1. F_O defect in a-In-Ga-Zn-O with a cation ratio of In:Ga:Zn = 1:2:1, in place of an O atom that had two Zn neighbors at 1.87 and 1.91 Å and one In neighbor at 1.99 Å: HSE06 hybrid DFT (remark: a learned potential made the glass; not checked against measurements; one site in one model) energy change on filling the oxygen vacancy from ½F2 (charge 0 before and +1 after, Fermi level at the conduction band edge, negative if favourable) -3.62 eV, energy change on filling the oxygen vacancy from ½F2 (charge +2 before and +1 after, Fermi level at the conduction band edge, negative if favourable) -4.76 eV